Simulation summary

When InGaAlAs3 [Imm2] is calculated with GGA-PBE (remark: without LO-TO splitting), the top zone-centre optical mode is 348 1/cm.

When GeSi3C [Cm] is calculated with SevenNet-l3i5 (machine-learned potential) (remark: doubtful: it relaxed to a cell whose proportions differ from the given one's by over 8%; without LO-TO splitting), the top zone-centre optical mode is 696 1/cm.

When PbSiGe2 [R3m] is calculated with GGA-PBE (remark: without LO-TO splitting), the top zone-centre optical mode is 343 1/cm.

We ran PET-OMat-S (machine-learned potential) on In2Ga2AlP5 [R3m] (remark: without LO-TO splitting) and found that its top zone-centre optical mode is 436 1/cm.

When Na2PdAs2 [Cmcm] is calculated with PET-MAD-S 1.6+D3(BJ) (machine-learned potential) (remark: without LO-TO splitting), the top zone-centre optical mode is 283 1/cm.

When CoNi2Cu [Pmm2] is calculated with GGA-PBEsol (remark: without LO-TO splitting), the top zone-centre optical mode is 290 1/cm.

When CoNiGe2Si2 [R3m] is calculated with PET-OMat-S (machine-learned potential) (remark: without LO-TO splitting), the top zone-centre optical mode is 327 1/cm.

We ran GGA-PBEsol on Ag2CuSn [P21/m] (remark: without LO-TO splitting) and found that its top zone-centre optical mode is 178 1/cm.

When IrPtSi2 [P21/m] is calculated with SevenNet-0 (machine-learned potential) (remark: without LO-TO splitting), the top zone-centre optical mode is 322 1/cm.

When RuFe2 [Fmmm] is calculated with SevenNet-0 (machine-learned potential) (remark: without LO-TO splitting), the top zone-centre optical mode is 347 1/cm.

We ran PET-OMat-S (machine-learned potential) on Ta2NbC3 [P-3m1] (remark: without LO-TO splitting) and found that its top zone-centre optical mode is 623 1/cm.

When Ca2PdCd [Amm2] is calculated with GGA-PBE (remark: without LO-TO splitting), the top zone-centre optical mode is 187 1/cm.

When CoAuSb4 [P2/m] is calculated with GGA-PBEsol (remark: without LO-TO splitting), the top zone-centre optical mode is 268 1/cm.

We ran GGA-PBEsol on In2GaSb3 [Imm2] (remark: without LO-TO splitting) and found that its top zone-centre optical mode is 204 1/cm.

We ran PET-MAD-S 1.6 (machine-learned potential) on PbSnSSe [R3m] (remark: without LO-TO splitting) and found that its top zone-centre optical mode is 177 1/cm.

When GeSb2Se4 [R-3m] is calculated with GGA-PBEsol (remark: without LO-TO splitting), the top zone-centre optical mode is 201 1/cm.

We ran GGA-PBE on In2GaAl2Sb5 [R3m] (remark: without LO-TO splitting) and found that its top zone-centre optical mode is 306 1/cm.

When PbSnBr4 [C2/m] is calculated with rev-vdW-DF2 (remark: without LO-TO splitting), the top zone-centre optical mode is 134 1/cm.

When ZrTiSi2 [Pmc21] is calculated with PET-OMat-S (machine-learned potential) (remark: without LO-TO splitting), the top zone-centre optical mode is 416 1/cm.

We ran GGA-PBE on W2AlN [P63/mmc] (remark: without LO-TO splitting) and found that its top zone-centre optical mode is 577 1/cm.

We ran Stillinger-Weber (force field) on HgZnS2 [P3m1] (remark: without LO-TO splitting) and found that its top zone-centre optical mode is 449 1/cm.

When Sn2Ge3SeTe4 [Cm] is calculated with GGA-PBE (remark: without LO-TO splitting), the top zone-centre optical mode is 174 1/cm.

We ran SevenNet-0 (machine-learned potential) on TaW6 [Fmmm] (remark: without LO-TO splitting) and found that its top zone-centre optical mode is 159 1/cm.

When Hf4NbC3N2 [Imm2] is calculated with GGA-PBEsol (remark: without LO-TO splitting), the top zone-centre optical mode is 642 1/cm.

When CoCu [P-6m2] is calculated with GGA-PBE (remark: without LO-TO splitting), the top zone-centre optical mode is 259 1/cm.

When Li4SrN2 [I41/amd] is calculated with MACE-MPA-0 (machine-learned potential) (remark: without LO-TO splitting), the top zone-centre optical mode is 695 1/cm.

When MoGeSi [I4mm] is calculated with GGA-PBEsol (remark: without LO-TO splitting), the top zone-centre optical mode is 365 1/cm.

When In2TeSe [R3m] is calculated with PBE+D3(BJ) (remark: without LO-TO splitting), the top zone-centre optical mode is 208 1/cm.

We ran PET-OMAD-S+D3(BJ) (machine-learned potential) on W2Mo3S3Se7 [Cm] (remark: without LO-TO splitting) and found that its top zone-centre optical mode is 425 1/cm.

When RuNbO4 [Cmmm] is calculated with SevenNet-0 (machine-learned potential) (remark: without LO-TO splitting), the top zone-centre optical mode is 618 1/cm.

When HfZrN2Cl2 [C2/m] is calculated with PET-OMat-S+D3(BJ) (machine-learned potential) (remark: without LO-TO splitting), the top zone-centre optical mode is 722 1/cm.

We ran PET-OMat-S+D3(BJ) (machine-learned potential) on In3Ga3Se4Te2 [Cm] (remark: without LO-TO splitting) and found that its top zone-centre optical mode is 254 1/cm.